{"compound": "FeCo5Al6(010) surface", "space_group": "Cmmm", "system": "18.0 Å thick layer", "method": "r2SCAN", "work function φ [eV]": 4.9}
{"compound": "Ni2InSn2", "system": "(100) film, t_film ≈ 9 Å, surface ∥ parent {100}_tet, Sb replacing the outermost Sn", "method": "WC", "work function φ [eV]": 4.3}